Calculated properties

When the gas-phase reaction La(OMe)3 → LaH(OMe)2 + HCHO is calculated with PBE0-D3(BJ) (remark: not checked against measurements; the saddle lies below the separated products; a lower saddle may have been missed), the single-step entropy of activation, ΔS‡, at 298 K and 1 bar is 9 J/(mol K). When the metathesis reaction WO2Cl2 + SiH2Cl2 → WH(O)2Cl + SiHCl3 in the gas phase is calculated with ωB97X-D3(BJ), the entropy change from separated reactants to the transition state on the singlet potential energy surface at 298 K and 1 bar is -172.7 J/(mol K) and the zero-point energy of the singlet transition state relative to the separated reactants is 4.4 kJ mol⁻¹.